Simulation summary

WC run on SnBiSbTe4, sheet, +1.5% biaxial strain in its plane finished: valence band maximum below the vacuum level = 5.13 eV
HSE06 run on Cr2I2ClBr3, free-standing 2D crystal, biaxially strained in plane by +0.5% (remark: doubtful) finished: valence band maximum below the vacuum level = 7.23 eV
PBE+SOC run on GeS, free-standing 2D crystal, lattice parameters set to GeSe values finished: valence band maximum below the vacuum level = 5.04 eV
RPBE run on HfPtS2Te2, free-standing 2D crystal (remark: doubtful) finished: valence band maximum below the vacuum level = 4.58 eV
RPBE run on ZrTiSe4, sheet, +1% biaxial strain in its plane finished: valence band maximum below the vacuum level = 5.41 eV
WC run on ordered W0.5Mo0.5Se2, free-standing 2D crystal, biaxially strained in plane by +3% finished: valence band maximum below the vacuum level = 5.40 eV
r²SCAN run on GeSb2STe3, free-standing 2D crystal, -1.5% in-plane uniaxial strain perpendicular to the shortest lattice vector (remark: doubtful) finished: valence band maximum below the vacuum level = 5.01 eV
HSE06 run on ScGe2SbS5, free-standing 2D crystal (remark: doubtful) finished: valence band maximum below the vacuum level = 6.81 eV
PBEsol run on SnSiO3, free-standing 2D crystal finished: valence band maximum below the vacuum level = 5.64 eV
WC run on GaCl3, free-standing 2D crystal finished: valence band maximum below the vacuum level = 7.88 eV
PBE+D3(BJ) run on Cu2Ga2SSe3, sheet (remark: doubtful) finished: valence band maximum below the vacuum level = 5.20 eV
PBEsol run on Bi2Se3, free-standing 2D crystal, biaxially strained in plane by +3.2% finished: valence band maximum below the vacuum level = 5.71 eV
HSE06@PBE run on Bi3SbS6, sheet (remark: doubtful) finished: valence band maximum below the vacuum level = 6.52 eV
WC run on BiSbSe3, free-standing 2D crystal finished: valence band maximum below the vacuum level = 5.67 eV
r²SCAN run on SnO, free-standing 2D crystal finished: valence band maximum below the vacuum level = 5.67 eV
revPBE+D3(BJ) run on CuTe2Cl, free-standing 2D crystal finished: valence band maximum below the vacuum level = 4.86 eV
PBE run on PbSb2Te4, free-standing 2D crystal finished: valence band maximum below the vacuum level = 5.14 eV
PW91 run on VReS4, free-standing 2D crystal, lattice parameters set to MoReS4 values finished: valence band maximum below the vacuum level = 5.56 eV
HSE06@PBE run on ordered Sn0.75Ge0.25S, free-standing 2D crystal (remark: doubtful) finished: valence band maximum below the vacuum level = 5.01 eV
PBE+D3 run on InGaTe2, sheet finished: valence band maximum below the vacuum level = 5.36 eV
PW91 run on SnZrTiS6, free-standing 2D crystal finished: valence band maximum below the vacuum level = 6.42 eV
WC run on Sc2BiSbSe4Te2, free-standing 2D crystal, biaxially strained in plane by -2% (remark: doubtful) finished: valence band maximum below the vacuum level = 4.23 eV
LDA run on SnO2, free-standing 2D crystal finished: valence band maximum below the vacuum level = 8.66 eV
PBEsol run on In3GaSe3S, sheet, -1.2% biaxial strain in its plane (remark: doubtful) finished: valence band maximum below the vacuum level = 5.98 eV
LDA run on Ge2PBr, free-standing 2D crystal, biaxially strained in plane by +1.2% finished: valence band maximum below the vacuum level = 5.88 eV
PBE run on PtS2, sheet finished: valence band maximum below the vacuum level = 6.48 eV
PBEsol run on MoS2, free-standing 2D crystal finished: valence band maximum below the vacuum level = 5.97 eV
LDA+SOC run on ordered W0.5Mo0.5Te2, free-standing 2D crystal, biaxially strained in plane by -2.4% finished: valence band maximum below the vacuum level = 4.79 eV
LDA run on ZrSnS4, sheet, +2.4% uniaxial strain in its plane, at right angles to a shortest lattice vector finished: valence band maximum below the vacuum level = 6.73 eV
PBE run on MoSeTe, free-standing 2D crystal, εyy = +2.4%, other strain components zero, y in-plane and ⊥ shortest lattice vector finished: valence band maximum below the vacuum level = 5.07 eV
PBEsol run on BiSb3Se3Te3, sheet, +3% uniaxial strain in its plane, at right angles to a shortest lattice vector, other dimensions held (remark: doubtful) finished: valence band maximum below the vacuum level = 5.55 eV
TPSS run on In2S3, free-standing 2D crystal, lattice parameters set to Sb2S3 values finished: valence band maximum below the vacuum level = 5.96 eV